Computed values

Q: What does DFT (r2SCAN) give for La2Cu7In3 in P2/m?
A: The formation enthalpy is -0.26 eV per atom.

Q: What does r2SCAN+U give for MnB4O7 in Cmcm?
A: The formation enthalpy is -2.57 eV per atom.

Q: What does DFT (r2SCAN) give for Fr4Rb3F8 in C2/m?
A: The formation enthalpy is -2.58 eV per atom.

Q: What does r2SCAN+rVV10 give for GdFe(CN)6·4H2O in Cmcm?
A: The formation enthalpy is -0.55 eV per atom.